{"compound": "a free-standing (101) film of 8 cation layers cut from polar orthorhombic (Pca21) HfO2", "system": "polar axis c, with 3 HCl taken up on each face per 36 Å² cell", "method": "LDA on r2SCAN+rVV10 geometries", "remark": "not checked against measurements; includes the effect of the field from its faces' net charge; it may have no barrier to the lower form; only metastable", "surface excess energy per unit area relative to the parent crystal and gaseous HCl at 0 K, averaged over both sides [J/m2]": -0.140, "energy with respect to the bulk monoclinic (P21/c) phase and isolated HCl at 0 K [meV per cation]": 8.9}
{"compound": "(101) surface of α-cristobalite SiO₂ with 4.9 Q³ silanols/nm²", "system": "band of the antisymmetric C-H stretch of CH3 bonded to Si (4 modes per cell) at the reacting site after the step O-H* + SiMe3(OMe) → O-SiMe2(OMe)* + CH4, cell area 1.6 nm²", "method": "DFT (PBEsol)", "remark": "such values missed their lab check in r2SCAN+rVV10; the product may have lower forms", "intensity-weighted ⟨ν̃_harm⟩ [cm-1]": 3044}
{"compound": "Al₂O₃(0001) (α phase, hydroxylated, terminal OH: 5.1 nm⁻², bridging OH: 5.1 nm⁻²)", "system": "C atom (in C6H8N, which has no bond to the surface; bonded to H and 2 C; one of 5 alike) of reacted aniline (turned into C6H8N (with H from the slab, with no bond to the surface)), surface concentration Γ = 0.73 nm⁻²", "method": "r2SCAN ΔSCF on r2SCAN+rVV10 geometries", "remark": "not checked against measurements; other products may be lower", "core-electron binding-energy shift of C 1s relative to C bonded to H and 2 C in aniline vapour, averaged over 5 such atoms [eV]": 1.35, "initial-state part of the C 1s shift (relative to C bonded to H and 2 C in gaseous aniline, a mean over 5 such atoms) [eV]": 1.90, "final-state (screening) part of the C 1s shift (relative to C bonded to H and 2 C in gaseous aniline, a mean over 5 such atoms) [eV]": -0.55}
{"compound": "elementary step SiI₃N(CH₃)₂* → SiI₂N(CH₃)₂* + I* on the Si-terminated (210) surface of HfSi (cell with b < c < a)", "method": "harmonic transition-state theory on rev-vdW-DF2", "remark": "this method missed its lab check on barriers; an adsorbate has partly split; it probably has a faster way to split; further bonds break past the saddle", "log10 of the forward rate constant in s⁻¹ at 200 °C": 11.3, "log10 of the forward rate constant in s⁻¹ at 300 °C": 11.6, "log10 of the forward rate constant in s⁻¹ at 400 °C": 11.8}
{"compound": "4H-silicon carbide", "system": "complex of a F interstitial and Sc substituting for Si, 4H polytype, charge +1, spin 1/2, on the quasi-cubic site of Si, about Cs symmetry, nucleus: Si with 4 C at 1.87 to 1.89 Å, 1.87 Å from the atom with the most spin, mean of 2 alike", "method": "PBEsol on HSE06 geometries", "spin density integrated over the atom's Voronoi cell [electrons]": 0.004}
{"compound": "adsorbed HCOOH splitting into adsorbed HCO and OH on Ru(101̄5) predosed with 1.8 (Cp) per nm²", "system": "surface cell area 1.69 nm²", "method": "rev-vdW-DF2", "remark": "this method missed its lab check on clean surfaces' barriers", "reaction barrier measured from the adsorbed reactant [eV]": 0.43, "E_a of the reverse step, with the products adsorbed apart as the reference [eV]": 1.61}
{"compound": "interstitial N₂ molecule in 1:1:4 amorphous In-Ga-Zn oxide (ratio In:Ga:Zn)", "system": "located by a void, where at net charge 0 it sits as N₂ in molecular form, one N free of metal bonds and the other forming a 2.46 Å Zn–N bond, electron chemical potential at the CBM, referred to gaseous N₂", "method": "HISS", "remark": "a learned potential made the glass; not checked against measurements; without dispersion; one site in one model; includes a lasting rearrangement of the glass", "E_f (q = 0) [eV]": 1.48}
{"compound": "amorphous InGaZnO₄ with a surface OH density of 6.9 nm⁻²", "system": "band of the rock of SiH2 bonded to two O (mixed with the skeletal bend at SiH2 bonded to two O; one mode per cell) at the reacting site after the step O-H* + O-SiH2(NEt2)* → (O)2SiH2* + HNEt2 (earlier: SiH2(NEt2)2 binds at O-H and loses NEt2 as HNEt2), cell area 1.2 nm²", "method": "r2SCAN+rVV10", "remark": "such values missed their lab check in r2SCAN+rVV10; one small patch, and a learned potential made the glass; the product may have lower forms", "harmonic frequency ω [cm-1]": 689}